DFT results

Within ωB97X-D3(BJ), gaseous La(NCO)3⁺ (doublet, cation of: tris(isocyanato)lanthanum) is found to have a La Hirshfeld charge of 1.41 e, a least positive Hirshfeld charge on one isocyanato ligand of -0.29 e, a most positive Hirshfeld charge on one isocyanato ligand of -0.06 e, a spin population (Hirshfeld) of the lanthanum atom of -0.01, a lowest Hirshfeld spin population on one isocyanato ligand of 0.00 and a highest Hirshfeld spin population on one isocyanato ligand of 0.50.